When ordered Cd0.4Hg0.6S0.6Se0.4 (space group Imm2) is calculated with PBEsol, the volume is 26.4 Å³/atom. We ran r2SCAN on the (110) surface of Nb2W2Mo (space group Fmm2) (9.1 Å film) and found that its work function is 3.99 eV. We ran PBEsol on the (11-20) surface of Ni3Cu (space group R-3m) (4.9 Å film) and found that its mean distance to the nearest neighbour is 2.382 Å, its distance between the film's outermost nuclei is 3.649 Å and its shortest distance between two atoms is 2.361 Å. We ran SOGGA on LaYBi(001) (space group I4/mmm) (8.9 Å film) and found that its density of states within about 0.2 eV of the Fermi level is 0.975 states/eV per atom. When TiCuGa (space group P-62m) is calculated with PET-OMat-S (machine-learned potential), the shear modulus (Hill average) is 59.20 GPa, the Young's modulus (Hill average) is 153.0 GPa, the elastic constant C11 is 194.5 GPa, the elastic constant C12 is 75.95 GPa, the elastic constant C13 is 103.0 GPa and the elastic constant C33 is 154.2 GPa. When ZrMnGe(001) (space group I4/mmm) (13.5 Å film) is calculated with r2SCAN, the density of states within about 0.2 eV of the Fermi level is 0.550 states/eV per atom, the spin polarisation near the Fermi level is -4.70 % and the largest spin moment on one atom is 3.609 μB. We ran SOGGA on U4SbPN4 (space group Cmmm) and found that its density of states within about 0.4 eV of the Fermi level is 1.536 states/eV per atom, its spin polarisation near the Fermi level is 79.15 % and its largest spin moment on one atom is 1.477 μB. We ran DSH on Cs2PtSSe (space group Imm2) and found that its calculated widest gap near the Fermi level is 3.055 eV and its calculated gap between filled and empty levels is 3.055 eV. We ran HSE12 on ScAgCuIn(110) (space group F-43m) (9.2 Å film) and found that its density of states within about 0.2 eV of the Fermi level is 0.314 states/eV per atom. We ran PBEsol on the point defect Pb_In in Ba3In2As4 (space group C2/m) (1 in 6) and found that its density of states within about 0.4 eV of the Fermi level is 0.245 states/eV per atom. In experiments on undoped BaZrO3 (cubic perovskite, Pm-3m), the band gap is 5.3 eV. We ran PBEsol on Na substituting for Zr in BaZrO3 (space group I4/mcm) (1 in 8) and found that its calculated widest gap near the Fermi level is 3.397 eV and its calculated gap between filled and empty levels is 0.000 eV. When Li4SrBi2(11-20) (space group R-3m) (4.8 Å film) is calculated with HSE06, the electron affinity is 2.53 eV.